DFT results

Formula; Space group; System; Theory; Result
Zn4STe3; P3m1; -; PBEsol+D3(BJ); directionally averaged hole effective mass (harmonic mean) 0.237 m₀
CaZn2GaAl; Imm2; -; MACE-MPA-0 (machine-learned potential); "arithmetic mean of the Voigt and Reuss shear moduli 30.93 GPa; Young's modulus (Voigt–Reuss–Hill average) 77.84 GPa; polycrystalline Poisson's ratio ν (Hill average) 0.259; speed of sound (longitudinal, polycrystalline) 4.552 km s⁻¹; polycrystalline transverse sound velocity 2.597 km s⁻¹; Debye temperature Θ_D from the average sound velocity 319.9 K"
NiAgCu2; I-4m2; -; MACE-MPA-0 (machine-learned potential); bulk modulus B_0 131 GPa
Co4NiAu; P4/mmm; -; LDA (VWN); net magnetization 1.2 μB per atom
hexagonal PtSn; -; -1.5% biaxial strain in the (0001) plane; r2SCAN; lowest zone-centre optic mode frequency (negative when imaginary) 82.18 cm⁻¹
Ta2W4Mo; R-3m; -; rev-vdW-DF2; ΔE_f -0.1 eV atom⁻¹
Ca2BN2Br; R-3m; on the lattice of Ca2BN2Cl; MS-B86bl; calculated energy band gap 3.4 eV
wurtzite MgSe; P63mc; +2% biaxial strain in the (0001) plane; r2SCAN; atomic volume 27 A^3/atom